Ba2CaCdTi2Se8 in Pm by PBEsol => formation energy from the elements -1.34 eV per atom
BaGa4O7 in P63/m by MACE-MPA-0 (machine-learned potential) => formation energy from the elements -2.23 eV per atom
In2SnGeO7 in Cm by r²SCAN => formation energy from the elements -1.80 eV per atom
Al12Si in Im-3 by LDA (remark: doubtful: it includes the strain energy of another functional's geometry) => formation energy from the elements 0.10 eV per atom
La2Te3 in Fddd by HSE06 => formation energy from the elements -1.81 eV per atom; vs measured: La2Te3 (I-43d): formation enthalpy -1.5 eV/atom (298 K)
Ti3Fe in Pm-3n by r²SCAN (remark: doubtful: the cell's symmetry or starting geometry may have kept it from a lower structure) => formation energy from the elements 0.12 eV per atom
V6CrMo3Al2 in I4mm by PBEsol => formation energy from the elements -0.13 eV per atom
ZrS2I2 in P-1 by LDA (remark: doubtful: it includes the strain energy of another functional's geometry) => formation energy from the elements -1.31 eV per atom
ThPt2 in I4/mmm by PBEsol => formation energy from the elements -1.20 eV per atom
ZrRh2 in Pnma by HSE06 (remark: doubtful: it includes the strain energy of another functional's geometry) => formation energy from the elements -0.95 eV per atom
Ta2Mo5C3N4 in P-6m2 by r²SCAN => formation energy from the elements -0.41 eV per atom
Cu2Ag4Au2Al in Cm by r²SCAN+D3(BJ)-ATM+SOC (remark: doubtful: it includes the strain energy of another functional's geometry) => formation energy from the elements -0.04 eV per atom
TaTi3V6Cu2 in R3m by PET-OMAD-S (machine-learned potential) => formation energy from the elements 0.01 eV per atom
BaLaSi2 in Cmcm by HSE06 (remark: doubtful: it includes the strain energy of another functional's geometry) => formation energy from the elements -0.65 eV per atom
ordered Ta0.5Nb0.5W0.5Mo0.5 in P4mm by r²SCAN+SOC (remark: doubtful: it includes the strain energy of another functional's geometry) => formation energy from the elements -0.12 eV per atom
In4Al2P3Sb2As in R3 by PET-OMat-S (machine-learned potential) => formation energy from the elements -0.19 eV per atom